{"formula": "α-cristobalite SiO2(101) with a single-silanol surface concentration of 4.9 × 10¹⁴ cm⁻²", "case": "reaction O-Si(SiCl3)Cl(OH)* + H2O → O-Si(SiCl3)(OH)2* + HCl (co-reactant's ligand exchange; following O-H* + Si2Cl6 → O-Si(SiCl3)Cl2* + HCl and then O-Si(SiCl3)Cl2* + H2O → O-Si(SiCl3)Cl(OH)* + HCl; the grafted Si is bonded to one O of the surface; SiCl3 = trichlorosilyl), 1.63 nm² cell", "xc": "transition-state theory on r2SCAN+rVV10", "remark": "this method missed its lab check on barriers; a higher saddle may lie on the way; a lower path may exist", "log10 of the rate of crossing the barrier in s⁻¹ (from the gas at 1 Torr, per free site, 100 °C)": -3.5, "log10 of the rate of crossing the barrier in s⁻¹ (from the gas at 1 Torr, per free site, 200 °C)": -2.6, "log10 of the rate of crossing the barrier in s⁻¹ (from the gas at 1 Torr, per free site, 300 °C)": -2.0, "log10 of the rate of crossing the barrier in s⁻¹ (from the gas at 1 Torr, per free site, 400 °C)": -1.6, "log10 of the rate constant of crossing the barrier in s⁻¹ (from the adsorbed state, 100 °C)": -2.3, "log10 of the rate constant of crossing the barrier in s⁻¹ (from the adsorbed state, 200 °C)": 0.6}